crystal & case & functional & remark & result \\
\hline
SiGe:Bi (F-43m, N_Bi = 3.7×10²⁰ cm⁻³, 1.56% of Si sites) & ordered alloy phase, periodic dopants in the neutral charge state, undoped r2SCAN lattice vectors, spin-orbit effects omitted & TASK on r²SCAN geometries & not checked against measurements & unfolded spectral weight at the Fermi wave vector kF 58 %; Bi-derived fraction of the band at the Fermi level EF 9.8 %; band weight on replaced host atom (undoped, at FS) 0.7 % \\
GaAs (F-43m) with Sn on 3.12% of the Ga sites (6.9×10²⁰ cm⁻³) & periodic array of neutral dopants, at the undoped r2SCAN lattice, no spin-orbit coupling & TASK on r²SCAN geometries & not checked against measurements & unfolded spectral weight at the Fermi wave vector kF 63 %; Sn-derived fraction of the band at the Fermi level EF 14 %; band weight on replaced host atom (undoped, at FS) 1.9 % \\
Si:In (Fd-3m, [In] = 9.2×10²⁰ cm⁻³, 1.85% of Si sites) & periodically repeated neutral dopants, lattice constants fixed at the undoped r2SCAN values, no SOC & DFT (r2SCAN) & not checked against measurements & unfolded spectral weight at the Fermi wave vector kF 67 %; In-derived fraction of the band at the Fermi level EF 14 %; band weight on replaced host atom (undoped, at FS) 1.9 % \\
2H-MoSe2 (P63/mmc) substitutionally doped with bromine to 5.0×10²⁰ cm⁻³ (1.56% of the selenium sites) & non-SOC calculation, bulk layered phase, ordered array of charge-neutral dopants, undoped lattice constants from r2SCAN+rVV10 & r²SCAN on r²SCAN+rVV10 geometries & not checked against measurements & unfolded spectral weight at the Fermi wave vector kF 60 %; Br-derived fraction of the band at the Fermi level EF 3.3 %; band weight on replaced host atom (undoped, at FS) 0.3 % \\
2H polytype of MoTe2 (P63/mmc) with tantalum replacing 12.5% of the molybdenum (1.6×10²¹ dopant atoms per cm³) & non-SOC calculation, bulk layered phase, ordered array of charge-neutral dopants, undoped lattice constants from r2SCAN+rVV10 & TASK on r²SCAN+rVV10 geometries & not checked against measurements; the band is ill-defined at some k-points & unfolded spectral weight at the Fermi wave vector kF 69 %; Ta-derived fraction of the band at the Fermi level EF 11 %; band weight on replaced host atom (undoped, at FS) 10 % \\
GaN (space group P63mc) doped with 2.7×10²¹ cm⁻³ Mg (6.25% of the Ga sublattice) & periodically repeated neutral dopants, lattice constants fixed at the undoped r2SCAN values, no SOC & TASK on r²SCAN geometries & not checked against measurements & unfolded spectral weight at the Fermi wave vector kF 70 %; Mg-derived fraction of the band at the Fermi level EF 1.6 %; band weight on replaced host atom (undoped, at FS) 1.5 % \\
SnO2 (tetragonal, P42/mnm) with 6.25% Ta occupancy of the Sn site (1.7×10²¹ cm⁻³) & periodically repeated neutral dopants, lattice constants fixed at the undoped r2SCAN values, no SOC & DFT (r2SCAN) & not checked against measurements & unfolded spectral weight at the Fermi wave vector kF 50 %; Ta-derived fraction of the band at the Fermi level EF 18 %; band weight on replaced host atom (undoped, at FS) 3.2 % \\
Ga-doped 4H-SiC (P6₃mc, 1.3×10²¹ cm⁻³, 2.78% of Si sites substituted) & neutral dopants periodically arranged on hexagonal sites (4 C neighbors, symmetry 3m), undoped lattice constants from r2SCAN, SOC omitted & TASK on r²SCAN geometries & not checked against measurements; another form is close in energy, and other methods may prefer it & unfolded spectral weight at the Fermi wave vector kF 69 %; Ga-derived fraction of the band at the Fermi level EF 6.8 %; band weight on replaced host atom (undoped, at FS) 0.7 % \\